## HfSiO4 (I41/amd), interstitial Zr, in the lowest form on its migration path
GGA-PBEsol results
remark: a rival form or path lies close; not checked against measurements
lowest eigenvalue of the elastic dipole tensor in charge state +4, with the Fermi level at the VBM (positive for lattice expansion): 16.0 eV
intermediate principal double-force moment of the defect (elastic dipole, positive = expansive), charge +4, Fermi level at the top of the valence band: 26.5 eV
maximum principal elastic dipole, charge +4, E$_{F}$ − E$_{VBM}$ = 0 (positive for expansion): 36.3 eV

## wurtzite ZnO (P63mc), In on Zn's site next to a vacancy of Zn, in its lowest form at each charge
HSEsol results
remark: not checked against measurements
lowest principal value of the force dipole tensor at defect charge q = 0 (positive when it dilates the crystal): 2.2 eV
middle principal value of the elastic dipole tensor P$_{ij}$ at q = 0 (positive = expands the crystal): 7.8 eV
maximum eigenvalue of the elastic dipole tensor P$_{ij}$ for q = 0 (positive = expansive): 8.6 eV

## ZrSiO$_{4}$ (I4$_{1}$/amd, #141), defect pair of H at an interstitial site and La substituting for Zr, lowest-energy structure taken separately for each charge
DD-r2SCAN results
remark: the supercell may bias an open shell's anisotropy; not checked against measurements
lowest eigenvalue of the elastic dipole tensor in charge state +2, with the Fermi level at the VBM (positive for lattice expansion): 25.1 eV
intermediate principal double-force moment of the defect (elastic dipole, positive = expansive), charge +2, Fermi level at the top of the valence band: 28.7 eV
maximum principal elastic dipole, charge +2, E$_{F}$ − E$_{VBM}$ = 0 (positive for expansion): 39.8 eV

## monoclinic Ga$_{2}$O$_{3}$, defect pair of Ge substituting for Ga and Ca substituting for Ga, lowest-energy structure taken separately for each charge
DD-r2SCAN results
remark: not checked against measurements
lowest principal value of the force dipole tensor at defect charge q = 0 (positive when it dilates the crystal): 10.9 eV
middle principal value of the elastic dipole tensor P$_{ij}$ at q = 0 (positive = expands the crystal): 13.6 eV
maximum eigenvalue of the elastic dipole tensor P$_{ij}$ for q = 0 (positive = expansive): 16.7 eV

## alpha-quartz SiO$_{2}$ (P3$_{2}$21, #154), defect pair of Hf substituting for Si and C substituting for Si, lowest-energy structure taken separately for each charge
r²SCAN results
remark: not checked against measurements
lowest principal value of the force dipole tensor at defect charge q = 0 (positive when it dilates the crystal): -6.4 eV
middle principal value of the elastic dipole tensor P$_{ij}$ at q = 0 (positive = expands the crystal): -1.4 eV
maximum eigenvalue of the elastic dipole tensor P$_{ij}$ for q = 0 (positive = expansive): 6.1 eV

## 3C-SiC (F-43m, #216), defect pair of P substituting for Si and Al substituting for Si, lowest-energy structure taken separately for each charge
HSE results
remark: not checked against measurements
lowest principal value of the force dipole tensor at defect charge q = 0 (positive when it dilates the crystal): 0.8 eV
middle principal value of the elastic dipole tensor P$_{ij}$ at q = 0 (positive = expands the crystal): 1.2 eV
maximum eigenvalue of the elastic dipole tensor P$_{ij}$ for q = 0 (positive = expansive): 1.8 eV

## cubic Sc$_{2}$O$_{3}$ (Ia-3, #206), defect pair of an O-site vacancy and N substituting for O, lowest-energy structure taken separately for each charge
r²SCAN results
remark: not checked against measurements
lowest eigenvalue of the elastic dipole tensor in charge state +1, with the Fermi level at the VBM (positive for lattice expansion): 0.0 eV
intermediate principal double-force moment of the defect (elastic dipole, positive = expansive), charge +1, Fermi level at the top of the valence band: 6.0 eV
maximum principal elastic dipole, charge +1, E$_{F}$ − E$_{VBM}$ = 0 (positive for expansion): 6.9 eV

## BN (F-43m), Be on B's site next to Mg on B's site, in its lowest form at each charge
r²SCAN results
remark: not checked against measurements
lowest eigenvalue of the elastic dipole tensor in charge state -1, with the Fermi level at the VBM (positive for lattice expansion): 23.5 eV
intermediate principal double-force moment of the defect (elastic dipole, positive = expansive), charge -1, Fermi level at the top of the valence band: 34.3 eV
maximum principal elastic dipole, charge -1, E$_{F}$ − E$_{VBM}$ = 0 (positive for expansion): 34.4 eV

## zinc-blende GaP (F-43m, #216), defect pair of a P-site vacancy and Cd substituting for Ga, lowest-energy structure taken separately for each charge
DD-r2SCAN results
remark: not checked against measurements
lowest principal value of the force dipole tensor at defect charge q = 0 (positive when it dilates the crystal): -9.6 eV
middle principal value of the elastic dipole tensor P$_{ij}$ at q = 0 (positive = expands the crystal): -3.3 eV
maximum eigenvalue of the elastic dipole tensor P$_{ij}$ for q = 0 (positive = expansive): -3.3 eV

## α-quartz GeO$_{2}$, defect pair of F substituting for O and F substituting for O, lowest-energy structure taken separately for each charge
HSE results
remark: the pair may not be bound; not checked against measurements
lowest eigenvalue of the elastic dipole tensor in charge state -2, with the Fermi level at the VBM (positive for lattice expansion): -6.2 eV
intermediate principal double-force moment of the defect (elastic dipole, positive = expansive), charge -2, Fermi level at the top of the valence band: 1.3 eV
maximum principal elastic dipole, charge -2, E$_{F}$ − E$_{VBM}$ = 0 (positive for expansion): 2.5 eV

## MgO (Fm-3m), interstitial Ar, in the lowest form on its migration path
r²SCAN results
remark: a rival form or path lies close; not checked against measurements
lowest principal value of the force dipole tensor at defect charge q = 0 (positive when it dilates the crystal): 35.4 eV
middle principal value of the elastic dipole tensor P$_{ij}$ at q = 0 (positive = expands the crystal): 35.4 eV
maximum eigenvalue of the elastic dipole tensor P$_{ij}$ for q = 0 (positive = expansive): 36.9 eV

## β-Si3N4 (P63/m), Ti on Si's site next to interstitial H, in its lowest form at each charge
HSE results
remark: the supercell may bias an open shell's anisotropy; not checked against measurements
lowest principal value of the force dipole tensor at defect charge q = 0 (positive when it dilates the crystal): 8.6 eV
middle principal value of the elastic dipole tensor P$_{ij}$ at q = 0 (positive = expands the crystal): 20.2 eV
maximum eigenvalue of the elastic dipole tensor P$_{ij}$ for q = 0 (positive = expansive): 21.3 eV

## Si2N2O (Cmc21), F on O's site next to P on Si's site, in its lowest form at each charge
r²SCAN results
remark: not checked against measurements
lowest eigenvalue of the elastic dipole tensor in charge state -2, with the Fermi level at the VBM (positive for lattice expansion): 14.0 eV
intermediate principal double-force moment of the defect (elastic dipole, positive = expansive), charge -2, Fermi level at the top of the valence band: 17.6 eV
maximum principal elastic dipole, charge -2, E$_{F}$ − E$_{VBM}$ = 0 (positive for expansion): 22.0 eV

## wurtzite BeO (P6$_{3}$mc, #186), defect pair of Li substituting for Be and Li substituting for Be, lowest-energy structure taken separately for each charge
HSE results
remark: not checked against measurements
lowest principal value of the force dipole tensor at defect charge q = 0 (positive when it dilates the crystal): 4.9 eV
middle principal value of the elastic dipole tensor P$_{ij}$ at q = 0 (positive = expands the crystal): 20.3 eV
maximum eigenvalue of the elastic dipole tensor P$_{ij}$ for q = 0 (positive = expansive): 23.9 eV

## wurtzite AlN (P6$_{3}$mc, #186), defect pair of Mg substituting for Al and Hf substituting for Al, lowest-energy structure taken separately for each charge
HSE results
remark: not checked against measurements
lowest eigenvalue of the elastic dipole tensor in charge state -1, with the Fermi level at the VBM (positive for lattice expansion): 9.3 eV
intermediate principal double-force moment of the defect (elastic dipole, positive = expansive), charge -1, Fermi level at the top of the valence band: 24.2 eV
maximum principal elastic dipole, charge -1, E$_{F}$ − E$_{VBM}$ = 0 (positive for expansion): 24.7 eV

## monoclinic ZrO$_{2}$ (P2$_{1}$/c, #14), defect pair of Cl substituting for O and C substituting for O, lowest-energy structure taken separately for each charge
DD-r2SCAN results
remark: the supercell may bias an open shell's anisotropy; unreliable, as a carrier is only weakly bound; not checked against measurements
lowest eigenvalue of the elastic dipole tensor in charge state -2, with the Fermi level at the VBM (positive for lattice expansion): 7.0 eV
intermediate principal double-force moment of the defect (elastic dipole, positive = expansive), charge -2, Fermi level at the top of the valence band: 18.1 eV
maximum principal elastic dipole, charge -2, E$_{F}$ − E$_{VBM}$ = 0 (positive for expansion): 28.4 eV

## bixbyite In2O3 (Ia-3), Te on O's site, in its lowest form at each charge
r²SCAN results
remark: not checked against measurements
lowest eigenvalue of the elastic dipole tensor in charge state +2, with the Fermi level at the VBM (positive for lattice expansion): 19.8 eV
intermediate principal double-force moment of the defect (elastic dipole, positive = expansive), charge +2, Fermi level at the top of the valence band: 23.9 eV
maximum principal elastic dipole, charge +2, E$_{F}$ − E$_{VBM}$ = 0 (positive for expansion): 32.6 eV

## zinc-blende GaAs (F-43m), Ru on Ga's site, in its lowest form at each charge
DD-r2SCAN results
lowest principal value of the force dipole tensor at defect charge q = 0 (positive when it dilates the crystal): -3.9 eV
middle principal value of the elastic dipole tensor P$_{ij}$ at q = 0 (positive = expands the crystal): -3.4 eV
maximum eigenvalue of the elastic dipole tensor P$_{ij}$ for q = 0 (positive = expansive): 2.9 eV

## cubic BAs (F-43m, #216), defect pair of a B-site vacancy and C substituting for As, lowest-energy structure taken separately for each charge
r²SCAN results
remark: the spin is unsure; not checked against measurements
lowest eigenvalue of the elastic dipole tensor in charge state -1, with the Fermi level at the VBM (positive for lattice expansion): -15.9 eV
intermediate principal double-force moment of the defect (elastic dipole, positive = expansive), charge -1, Fermi level at the top of the valence band: -15.9 eV
maximum principal elastic dipole, charge -1, E$_{F}$ − E$_{VBM}$ = 0 (positive for expansion): -0.3 eV

## m-HfO$_{2}$, defect pair of Sn substituting for Hf and Nb substituting for Hf, lowest-energy structure taken separately for each charge
HSE results
remark: the supercell may bias an open shell's anisotropy; not checked against measurements
lowest eigenvalue of the elastic dipole tensor in charge state -2, with the Fermi level at the VBM (positive for lattice expansion): 10.9 eV
intermediate principal double-force moment of the defect (elastic dipole, positive = expansive), charge -2, Fermi level at the top of the valence band: 14.4 eV
maximum principal elastic dipole, charge -2, E$_{F}$ − E$_{VBM}$ = 0 (positive for expansion): 23.6 eV

## diamond cubic Si (Fd-3m, #227), defect pair of a Se substitutional and a Se substitutional, lowest-energy structure taken separately for each charge
DD-r2SCAN results
lowest eigenvalue of the elastic dipole tensor in charge state +1, with the Fermi level at the VBM (positive for lattice expansion): 3.0 eV
intermediate principal double-force moment of the defect (elastic dipole, positive = expansive), charge +1, Fermi level at the top of the valence band: 3.0 eV
maximum principal elastic dipole, charge +1, E$_{F}$ − E$_{VBM}$ = 0 (positive for expansion): 13.5 eV

## C (Fd-3m, #227), defect pair of H at an interstitial site and a Mg substitutional, lowest-energy structure taken separately for each charge
r²SCAN results
remark: the spin is unsure
lowest eigenvalue of the elastic dipole tensor in charge state +1, with the Fermi level at the VBM (positive for lattice expansion): 31.9 eV
intermediate principal double-force moment of the defect (elastic dipole, positive = expansive), charge +1, Fermi level at the top of the valence band: 40.3 eV
maximum principal elastic dipole, charge +1, E$_{F}$ − E$_{VBM}$ = 0 (positive for expansion): 40.3 eV

## θ-Al$_{2}$O$_{3}$ (C2/m, #12), defect pair of N substituting for O and Mg substituting for Al, lowest-energy structure taken separately for each charge
HSE results
remark: not checked against measurements
lowest principal value of the force dipole tensor at defect charge q = 0 (positive when it dilates the crystal): -5.1 eV
middle principal value of the elastic dipole tensor P$_{ij}$ at q = 0 (positive = expands the crystal): 13.8 eV
maximum eigenvalue of the elastic dipole tensor P$_{ij}$ for q = 0 (positive = expansive): 17.6 eV

## B3 AlAs, defect pair of Te substituting for As and Be substituting for Al, lowest-energy structure taken separately for each charge
DD-r2SCAN results
remark: not checked against measurements
lowest principal value of the force dipole tensor at defect charge q = 0 (positive when it dilates the crystal): -0.2 eV
middle principal value of the elastic dipole tensor P$_{ij}$ at q = 0 (positive = expands the crystal): -0.2 eV
maximum eigenvalue of the elastic dipole tensor P$_{ij}$ for q = 0 (positive = expansive): 0.4 eV